Simulation summary

Q: What does DFT (LDA) give for a Pd atom occupying a Co lattice site (Pd_Co) in Heusler Co2MnSi (No. 225) (1 of 16 replaced)?
A: The density of states within about 0.4 eV of the Fermi level is 0.585 states/eV per atom, the spin polarisation near the Fermi level is 0.78 %, the net spin moment of the cell is 40.69 μB and the largest spin moment on one atom is 2.986 μB.

Task: estimate the DFT (LDA) result for Mg2ScZn (F-43m).
Answer: density of states within about 0.4 eV of the Fermi level 0.444 states/eV per atom

Task: estimate the optPBE-vdW result for GePtTa (No. 62).
Answer: density of states within about 0.4 eV of the Fermi level 0.522 states/eV per atom

Q: What does r2SCAN+SOC give for neutral interstitial N (N_i) in ordered Hf0.5Ti2.5NbN4 (No. 139) (32-atom simulation cell)?
A: The density of states within about 0.4 eV of the Fermi level is 0.394 states/eV per atom.

Task: estimate the OFR2 result for Hf3NbAl8 (Cm).
Answer: density of states within about 0.4 eV of the Fermi level 0.414 states/eV per atom

Task: estimate the BEEF-vdW result for ordered SrGa0.5Al3.5 (No. 115).
Answer: density of states within about 0.4 eV of the Fermi level 0.262 states/eV per atom

Q: What does HSE12s give for RhCo2NiAg2 (P1)?
A: The density of states within about 0.4 eV of the Fermi level is 0.309 states/eV per atom and the spin polarisation near the Fermi level is -22.67 %.

Q: What does DFT (PBEsol) give for a neutral Ni vacancy defect (Vac_Ni) (site 4 of 5) in FeNi14Si (No. 123) (32-atom simulation cell)?
A: The density of states within about 0.4 eV of the Fermi level is 1.303 states/eV per atom, the spin polarisation near the Fermi level is -43.98 %, the net spin moment of the cell is 17.72 μB and the largest spin moment on one atom is 2.800 μB.

Task: estimate the hybrid DFT (HSE06) result for Pt substituting for Au in Mg3Au2Zn (P4/mmm) (1 in 16).
Answer: density of states within about 0.4 eV of the Fermi level 0.236 states/eV per atom

Task: estimate the DFT (r2SCAN) result for neutral interstitial Y (Y_i) in Al3PtSi2Y3 (No. 189) (27-atom simulation cell).
Answer: density of states within about 0.4 eV of the Fermi level 0.383 states/eV per atom

Task: estimate the hybrid DFT (HSE06) result for MoSi7C8 (I-4m2).
Answer: density of states within about 0.4 eV of the Fermi level 0.018 states/eV per atom and largest spin moment on one atom 1.156 μB

Q: What does HSEsol give for a Co atom occupying a Rh lattice site (Co_Rh) in Ir3Rh2 (No. 139) (1 of 10 replaced)?
A: The density of states within about 0.4 eV of the Fermi level is 0.745 states/eV per atom, the spin polarisation near the Fermi level is 0.11 % and the largest spin moment on one atom is 2.380 μB.

Q: What does vdW-DF3-opt1 give for Ti5Ta5W2 (C2/m)?
A: The density of states within about 0.4 eV of the Fermi level is 1.387 states/eV per atom.

Task: estimate the SG4 result for ordered ScAs0.25Sb0.75 (No. 65).
Answer: density of states within about 0.4 eV of the Fermi level 0.220 states/eV per atom

Q: What does DFT (PBEsol) give for a neutral Al vacancy defect (Vac_Al) (12-fold site) in Al3Co (No. 164) (36-atom simulation cell)?
A: The density of states within about 0.4 eV of the Fermi level is 0.611 states/eV per atom, the spin polarisation near the Fermi level is -18.46 % and the largest spin moment on one atom is 0.536 μB.

Q: What does HSE03 give for Cd substituting for Au (site 1 of 2) in La2Au3Ag (Fmmm) (1 in 18)?
A: The density of states within about 0.4 eV of the Fermi level is 0.650 states/eV per atom.